Calculations on Mg substituting for Al at the Σ5 (210)[001] symmetric tilt grain boundary in L1_2-Al3Sc (substitutional at the most compressed Al site, one solute per 1.12 nm²) with DFT (r2SCAN) (remark: not checked against measurements) yield an energy change on moving the solute from a substitutional site in bulk Al3Sc to the segregation site of 0.00 eV.